Computed values

- diamond-cubic Ge (space group Fd-3m), vacancy of Ge next to interstitial H, at the measured lattice, charge 0, spin 1/2, about Cs symmetry, nucleus: Ge with 3 Ge at 2.46 to 2.48 Å and 1 H at 2.75 Å, with the most spin: HSE06 (remark: probably depends on the cell's size; sensitive to the k-mesh; rough, as it's sensitive to the k-mesh; the isotropic part lacks core polarization) ⁷³Ge principal hyperfine coupling constant of smallest magnitude -153 MHz, ⁷³Ge A-tensor principal component (second largest in magnitude) -154 MHz, ⁷³Ge principal hyperfine coupling constant (largest in magnitude) -201 MHz
- quartz-type GeO2, Al_Ge, charge 0, spin 1/2, about C1 symmetry, nucleus: Ge with 4 O at 1.73 to 1.75 Å, 3.71 Å from the atom with the most spin: HSE06 (remark: HSE06, which gave the structure, may spread the hole too far; the isotropic part lacks core polarization) ⁷³Ge principal hyperfine coupling constant of smallest magnitude 0.68 MHz, ⁷³Ge A-tensor principal component (second largest in magnitude) 0.81 MHz, ⁷³Ge principal hyperfine coupling constant (largest in magnitude) 0.83 MHz
- zinc-blende SiGe, Nb_Si, an ordered alloy, charge -1, spin 1, about Td symmetry, nucleus: Ge with 3 Si at 2.38 Å and 1 Nb at 2.53 Å, 2.53 Å from the atom with the most spin, mean of 4 alike: HSE06 (remark: the isotropic part lacks core polarization) ⁷³Ge principal hyperfine coupling constant of smallest magnitude 15.5 MHz, ⁷³Ge A-tensor principal component (second largest in magnitude) 15.5 MHz, ⁷³Ge principal hyperfine coupling constant (largest in magnitude) 17.0 MHz
- baddeleyite (ZrO2), Ge_Zr–Si_Zr complex, charge -1, spin 1/2, about C1 symmetry, nucleus: Ge with 3 O at 1.82 to 1.87 Å, part of the defect and with the most spin: HSE06 (remark: this charge is never the stable one; the isotropic part lacks core polarization) ⁷³Ge principal hyperfine coupling constant of smallest magnitude -989 MHz, ⁷³Ge A-tensor principal component (second largest in magnitude) -990 MHz, ⁷³Ge principal hyperfine coupling constant (largest in magnitude) -1037 MHz
- hexagonal La2O3, Ge_La–N_O complex, charge +3, spin 1/2, on the O site with 4 La at a mean 2.39 Å, about C1 symmetry, nucleus: Ge with 3 O at 1.75 to 1.77 Å and 1 N at 1.91 Å, part of the defect, 1.91 Å from the atom with the most spin: HSE06 (remark: the isotropic part lacks core polarization) ⁷³Ge principal hyperfine coupling constant of smallest magnitude 16.1 MHz, ⁷³Ge A-tensor principal component (second largest in magnitude) 17.2 MHz, ⁷³Ge principal hyperfine coupling constant (largest in magnitude) 18.5 MHz
- diamond cubic Si (space group Fd-3m), Au on Si's site next to Ge on Si's site, charge +1, spin 1, about Cs symmetry, nucleus: Ge with 3 Si at 2.39 to 2.40 Å and 1 Au at 2.57 Å, part of the defect, 2.57 Å from the atom with the most spin: HSE06 (remark: the ground state is unsure; the isotropic part lacks core polarization) ⁷³Ge principal hyperfine coupling constant of smallest magnitude 1.15 MHz, ⁷³Ge A-tensor principal component (second largest in magnitude) 2.01 MHz, ⁷³Ge principal hyperfine coupling constant (largest in magnitude) 2.65 MHz